{"compound": "substitutional Ru on the Ti site in amorphous Ti38B25N37", "system": "mean over sites", "method": "RPBE on r2SCAN geometries", "remark": "not checked against measurements; a learned potential made the glass; the electronic state varies in some hops; sites were chosen for an easy hop of the host's atom", "barrier to hop into a neighbouring Ti vacancy [eV]": 1.93}
{"compound": "substitutional Y on the Ti site in amorphous Ti42C17N41", "system": "mean over sites", "method": "r2SCAN", "remark": "not checked against measurements; a learned potential made the glass; some hops end in hardly any well; sites were chosen for an easy hop of the host's atom", "barrier to hop into a neighbouring Ti vacancy [eV]": 0.68}
{"compound": "substitutional Ir on the Ti site in amorphous Ti38B25N37", "system": "mean over sites", "method": "RPBE on r2SCAN geometries", "remark": "not checked against measurements; a learned potential made the glass; sites were chosen for an easy hop of the host's atom", "barrier to hop into a neighbouring Ti vacancy [eV]": 1.80}
{"compound": "substitutional Pd on the Ti site in amorphous TiN", "system": "mean over sites", "method": "PBEsol on r2SCAN geometries", "remark": "not checked against measurements; a learned potential made the glass; some hops end in hardly any well; sites were chosen for an easy hop of the host's atom", "barrier to hop into a neighbouring Ti vacancy [eV]": 0.49, "activation energy of the vacancy hop relative to Ti's own (barrier difference less binding) [eV]": -0.71}